DFT results

At the ωB97M-V/SMD//B3LYP-D4 level, TS2 (Si–Ge hydrolysis by H2O, SiGe model cluster Si(OH)F₂-GeH₃, aqueous phase) (3 further explicit waters, in pure water, associative path; at this point: Si-Ge breaks) shows a Si-Ge Wiberg bond order (bond to the leaving group) of 0.17, an intrinsic atomic orbital charge on the central Si of 2.01 e and an intrinsic atomic orbital charge on the leaving Ge of -0.39 e.
At the ωB97M-V/SMD//B3LYP-D4 level, the first transition state for Si–Ge bond cleavage in Si(GeH₃)(SiH₃)(OH)-GeH₃ (SiGe cluster model) by HF in water (3 further explicit waters, etchant at 1 mol/L, associative path; at this point: Si-F forms and 2 H transfers) shows a Si-Ge Wiberg bond order (bond to the leaving group) of 0.91, an intrinsic atomic orbital charge on the central Si of 0.79 e, an intrinsic atomic orbital charge on the leaving Ge of 0.15 e and a Si-F Wiberg bond order (forming bond) of 0.31.
According to ωB97M-V/SMD//B3LYP-D4, the second transition state in the aqueous oxidation of the Si-Ge bond of Si(GeH3)2(OH)-GeH3 (a cluster model of SiGe) by H2O2 with HF (3 further explicit waters, etchant at 1 mol/L, its parts already together, multistep oxidation; at this point: Ge-O forms, Si-Ge breaks, O-O breaks and 4 H transfers) (remark: a structure keeps a stray imaginary mode) has a Si-Ge Wiberg bond order (bond to the leaving group) of 0.65, an intrinsic atomic orbital charge on the central Si of 0.80 e and an intrinsic atomic orbital charge on the leaving Ge of 0.13 e.
According to ωB97M-V/SMD//B3LYP-D4, the first transition state in the aqueous cleavage of the Si-Ge bond of SiH2(GeH3)-GeH3 (a cluster model of SiGe) by HF2⁻ (1 further explicit water, etchant at 1 mol/L, associative path; at this point: Si-F forms) has a Si-Ge Wiberg bond order (bond to the leaving group) of 0.98, an intrinsic atomic orbital charge on the central Si of 0.46 e, an intrinsic atomic orbital charge on the leaving Ge of 0.21 e and a Si-F Wiberg bond order (forming bond) of 0.15.
At the ωB97M-V/SMD//B3LYP-D4 level, the second TS in the oxidation of the Si-Ge linkage of the SiH₂(GeH₃)-GeH₃ SiGe cluster by anionic HO₂⁻ in aqueous solution (4 further explicit waters, etchant at 1 mol/L, multistep oxidation; at this point: Ge-O forms, Si-Ge breaks, O-O breaks and H transfer) shows a Si-Ge Wiberg bond order (bond to the leaving group) of 0.55, an intrinsic atomic orbital charge on the central Si of 0.67 e and an intrinsic atomic orbital charge on the leaving Ge of 0.04 e.
According to ωB97M-V/SMD//B3LYP-D4, the first transition state for hydrolysis of the Si-Ge bond of the SiGe cluster model Si(GeH₃)(OH)₂-GeH₃ in aqueous solution (3 further explicit waters, in pure water, associative path; at this point: Si-O forms) has a Si-Ge Wiberg bond order (bond to the leaving group) of 0.90, an intrinsic atomic orbital charge on the central Si of 1.19 e, an intrinsic atomic orbital charge on the leaving Ge of 0.16 e and a Si-O Wiberg bond order (forming bond) of 0.23.
According to ωB97M-V/SMD//B3LYP-D4, the first intermediate in the aqueous cleavage of the Si-Ge bond of SiH2(GeH3)-GeH3 (a cluster model of SiGe) by HF with H3O⁺ (3 further explicit waters, etchant at 1 mol/L, its parts already together, associative path; at this point: adduct) has a Si-Ge Wiberg bond order (bond to the leaving group) of 0.96, an intrinsic atomic orbital charge on the central Si of 0.57 e, an intrinsic atomic orbital charge on the leaving Ge of 0.18 e and a Si-F Wiberg bond order (new bond) of 0.27.
According to ωB97M-V/SMD//B3LYP-D4, TS1 (aqueous Si–Ge cleavage by NH₂O⁻, SiH₂(OH)-GeH₃ cluster model of SiGe) (3 further explicit waters, etchant at 1 mol/L, associative path; at this point: Si-O forms and H transfer) has a Si-Ge Wiberg bond order (bond to the leaving group) of 0.94, an intrinsic atomic orbital charge on the central Si of 0.90 e, an intrinsic atomic orbital charge on the leaving Ge of 0.17 e and a Si-O Wiberg bond order (forming bond) of 0.15.
According to ωB97M-V/SMD//B3LYP-D4, the transition state in the aqueous oxidation of the Si-Ge bond of SiH(GeH3)(OH)-GeH3 (a cluster model of SiGe) by ClO⁻ (3 further explicit waters, etchant at 1 mol/L, one-step oxidation; at this point: Si-O forms, Ge-O forms, Si-Ge breaks and O-Cl breaks) has a Si-Ge Wiberg bond order (bond to the leaving group) of 0.93, an intrinsic atomic orbital charge on the central Si of 0.78 e, an intrinsic atomic orbital charge on the leaving Ge of 0.17 e and a Si-O Wiberg bond order (forming bond) of 0.17.